With r2SCAN+rVV10, we obtain for Sb/Cu(100) (single adatom) a distance to the nearest Cu atom (at its lowest site) of 2.54 Å, a height above the clean surface's outermost atom (at its lowest site) of 1.80 Å, a Bader charge (at its lowest site) of 0.00 e and a magnitude of its Hirshfeld spin moment (at its lowest site) of 0.00 μB.